{"formula": "GdCoB4", "sg": "Pbam", "xc": "r²SCAN", "formation energy [eV per atom]": -0.6}
{"formula": "sodium aluminum double tungstate (NaAlW2O8)", "sg": "No. 15", "xc": "r²SCAN", "elastic constant (C46) [GPa]": -10.5}
{"formula": "La4C2N5", "sg": "No. 12", "xc": "r²SCAN", "absorption of a small sphere in water (400 to 700 nm) [μm²/μm³]": 11, "absorption of a small sphere in water (700 to 1350 nm) [μm²/μm³]": 8.6}
{"formula": "RbLuMnS3", "sg": "No. 63", "xc": "r2SCAN+rVV10", "hole mass (along b) [m_e]": 2.3, "hole mass (along c) [m_e]": 4.6, "hole mass (along a) [m_e]": 8.1}